Simulation summary

| Crystal | Symmetry | Case | Method | Result |
|---|---|---|---|---|
| BaW2O6 | C2/m | temperature: 300 | r²SCAN+U | relative weight of four-phonon processes in the scattering of heat-conducting phonons at 300 K (r2SCAN+U Boltzmann transport) 7.7 %; r2SCAN+U BTE phonon MFP at 50% thermal conductivity accumulation at 300 K 12.7 nm |
| Zr2CuGe4 | Cmcm | - | r²SCAN+rVV10 | ΔE<sub>f</sub> -0.59 eV/atom |